DFT results

formula & symmetry & case & method & density of states N(E) averaged over approximately E$_{F}$ ± 0.4 eV [states/eV per atom] \\
\hline
tetragonal Ca2 Pd9 Zr1 & P4/mmm & Pt-for-Pd substitution (Pt$_\text{Pd}$) (site 3 of 4), 1 in 18 & r2SCAN-L & 0.630 \\